Computed values

amorphous SiO<sub>2</sub> bearing 4.1 OH groups per square nanometer, surface O atom (bonded to Si, and to Ta of the adsorbate; 0.4 Å below the adsorbate-free surface's top heavy atom) beside reacted Ta(NMe2)5 (turned into C10H31N5Ta (with H from the slab, on O)), θ = 0.69 nm⁻² by r2SCAN+rVV10 (remark: one small patch, and a learned potential made the glass; the surface is metastable, as it has a lower form; other products may be lower) → bond length O-Si 1.59 Å, bond length O-Ta (to the adsorbate) 2.03 Å